NpSb₂ (space group Cmce) / LDA / average DOS within approximately ±0.4 eV of the Fermi level: 2.397 states/eV per atom / near-EF spin polarization: 85.09 % / maximum spin magnetic moment on a single atom: 3.602 Bohr magnetons; vs expt.: ordered moment = 1.9 μB (LaSb2 type, for Np)
TiW₂AlC₂ (space group P6₃/mmc), -1.5% (0001) biaxial strain / r²SCAN / average DOS within approximately ±0.4 eV of the Fermi level: 0.395 states/eV per atom / E_strained − E_unstrained: 8.955 meV/atom / average in-plane stress (tensile positive): -8.215 GPa
Zr₂NiSi (space group Pmma) / PBEsol / average DOS within approximately ±0.4 eV of the Fermi level: 0.823 states/eV per atom
Sc₄Ni₆SnGe₃ (space group Pm) / r²SCAN / average DOS within approximately ±0.4 eV of the Fermi level: 0.623 states/eV per atom